compound; symmetry; system; theory; remark; result
FePt2Ni; P4/mmm; -; optPBE-vdW; -; "DOS within ~0.2 eV of EF 0.935 states/eV per atom; mean Fermi velocity ⟨vF⟩ 2.957 10⁵ m/s; spin polarization near EF -60.24 %; largest atomic spin magnetic moment 3.126 Bohr magnetons"
GaSbSSe2; P3m1; -; rVV10; -; DOS within ~0.2 eV of EF 0.051 states/eV per atom
GeSc2STe3; R3m, No. 160; +1% biaxial strain parallel to (0001); r2SCAN+rVV10; -; "DOS within ~0.2 eV of EF 0.251 states/eV per atom; strain energy per atom 1.757 meV/atom; average in-plane stress (σxx + σyy)/2 (tensile > 0) 1.057 GPa"
W3Ru5; P-6m2, No. 187; -; rev-vdW-DF2; -; DOS within ~0.2 eV of EF 0.903 states/eV per atom
BaSrCaFeO5; Imm2, No. 44; at 2 GPa; MVS; -; "DOS within ~0.2 eV of EF 0.283 states/eV per atom; spin polarization near EF 99.95 %; largest atomic spin magnetic moment 3.458 Bohr magnetons"
ScZnIn2; P4/mmm, No. 123; -; r2SCAN; -; "DOS within ~0.2 eV of EF 0.306 states/eV per atom; mean Fermi velocity ⟨vF⟩ 8.363 10⁵ m/s"
Mo4SiCN2; Pmm2; -; optB88-vdW; -; DOS within ~0.2 eV of EF 0.432 states/eV per atom
NaSnS2; R-3m; -; LDA (VWN); -; "DOS within ~0.2 eV of EF 0.533 states/eV per atom; mean Fermi velocity ⟨vF⟩ 3.574 10⁵ m/s"
Y2InO; R-3m, No. 166; -; SG4; -; "DOS within ~0.2 eV of EF 0.348 states/eV per atom; mean Fermi velocity ⟨vF⟩ 5.005 10⁵ m/s"
Mg2Li; C2/c, No. 15; -; HSE06; -; DOS within ~0.2 eV of EF 0.368 states/eV per atom
InAl5; Pmmm; -; WC; doubtful; DOS within ~0.2 eV of EF 0.387 states/eV per atom
SrFe2F6; P-31m, No. 162; -; r2SCAN+rVV10; -; "DOS within ~0.2 eV of EF 0.824 states/eV per atom; spin polarization near EF -100 %; largest atomic spin magnetic moment 3.611 Bohr magnetons"